[ωB97X-D3(BJ)] transition state of the gas-phase reaction RuCp2 + Si(OH)(NH2)3 → Ru(OSi(NH2)3)Cp + CpH, singlet path; second reactant: a molecular model of a silanol on nitride; surface modeled: silicon nitride (remark: another of the model's groups binds in the highest saddle, which may lie too low): H···C separation in the nascent bond = 1.38 Å, Mayer bond order of the incipient H···C bond = 0.52
[ωB97X-D3(BJ)] the transition state of the gas-phase reaction Ru(C2H5)Cp(CO)2 + Si(OH)(NH2)3 → Ru(OSi(NH2)3)(C2H5)(CO)2 + CpH, singlet path; second reactant: a molecular model of a silanol on nitride; surface modeled: silicon nitride (remark: another of the model's groups binds in the highest saddle, which may lie too low): H···C separation in the nascent bond = 1.39 Å, Mayer bond order of the incipient H···C bond = 0.51
[ωB97X-D3(BJ)] gas-phase silylation TS for In(CH₃)₃ + SiH₄ → In(SiH₃)(CH₃)₂ + CH₄, singlet path: H···C separation in the nascent bond = 1.56 Å, Mayer bond order of the incipient H···C bond = 0.35
[ωB97X-D3(BJ)] transition state of the gas-phase protolysis Ir(EtCp)(cod) + N2H4 → Ir(NH2NH)(cod) + EtCpH, singlet path; EtCpH: 1-ethylcyclopentadiene, cod: 1,5-cyclooctadiene: H···C separation in the nascent bond = 1.22 Å, Mayer bond order of the incipient H···C bond = 0.66
[ωB97X-D3(BJ)] intermediate of the gas-phase silylation Ir(C2H4)2Cp + SiH4 → Ir(C2H4)2(SiH3) + CpH, singlet, whose only reacting bonds are the old Ir-C and the new Ir-Si: separation of the hydrogen and carbon atoms between which the reaction forms a bond = 2.51 Å, Mayer bond index of the H-C bond that the reaction creates = 0.02
[ωB97X-D3(BJ)] intermediate of the gas-phase silylation Ir(MeCp)(cod) + SiH4 → Ir(SiH3)(cod) + MeCpH, singlet, whose only reacting bonds are the old Ir-C and the new Ir-Si; MeCpH: 1-methylcyclopentadiene, cod: 1,5-cyclooctadiene: separation of the hydrogen and carbon atoms between which the reaction forms a bond = 2.59 Å, Mayer bond index of the H-C bond that the reaction creates = 0.00
[ωB97X-D3(BJ)] gas-phase reaction HfCpCl3 + Si(OH)2(OSiH3)2 → Hf(OSi(OH)(OSiH3)2)Cl3 + CpH, second reactant: a molecular model of a geminal silanol; surface modeled: silica: new H–C bond length in the second product = 1.11 Å, Mayer bond order (MBO) of the newly formed H–C bond in the second product = 0.92
[ωB97X-D3(BJ)] the transition state of the gas-phase protolysis Ru(CH3)Cp(CO)2 + HI → RuCpI(CO)2 + CH4, singlet path: H···C separation in the nascent bond = 1.45 Å, Mayer bond order of the incipient H···C bond = 0.29
[ωB97X-D3(BJ)] reactant complex of the gas-phase protolysis Ir(MeCp)(cod) + HCOOH → Ir(HCOO)(cod) + MeCpH, singlet; MeCpH: 1-methylcyclopentadiene, cod: 1,5-cyclooctadiene: separation of the hydrogen and carbon atoms between which the reaction forms a bond = 2.69 Å, Mayer bond index of the H-C bond that the reaction creates = 0.03
[ωB97X-D3(BJ)] the transition state of the gas-phase reaction Hf(CH3O)(MeCp)2(CH3) + SiH3OH → Hf(OSiH3)(CH3O)(MeCp)2 + CH4, singlet path; second reactant: a molecular model of a lone silanol, in its smallest model; surface modeled: silica: H···C separation in the nascent bond = 1.50 Å, Mayer bond order of the incipient H···C bond = 0.32
[ωB97X-D3(BJ)] the reactant complex of the gas-phase reaction HfCpCl3 + Si(OOH)(OSiH3)3 → Hf(OOSi(OSiH3)3)Cl3 + CpH, singlet; second reactant: a molecular model of a hydroperoxide; surface modeled: silica: separation of the hydrogen and carbon atoms between which the reaction forms a bond = 3.17 Å, Mayer bond index of the H-C bond that the reaction creates = 0.00
[ωB97X-D3(BJ)] the reactant complex of the gas-phase protolysis AlH(CH3)2 + CH3OH → AlH(CH3O)(CH3) + CH4, singlet: separation of the hydrogen and carbon atoms between which the reaction forms a bond = 2.94 Å, Mayer bond index of the H-C bond that the reaction creates = 0.00